Computed values

Calculations on thermal ALD of Ru on Ru(0001) from RuH2(PF3)4, then O3 (doses: 10 Pa for 2 s then 100 Pa for 10 s, with 5 s purges) with a mean-field microkinetic model on rev-vdW-DF2 (worse than guessing on published processes) (remark: this model missed its lab check; no growth of Ru, with solid RuO2 favoured; that may be false, as this functional puts deposition too far uphill) yield a net growth per cycle of ruthenium at a deposition temperature of 300 °C of 0.00 atoms/nm² and a net growth per cycle of ruthenium at a deposition temperature of 400 °C of 0.00 atoms/nm².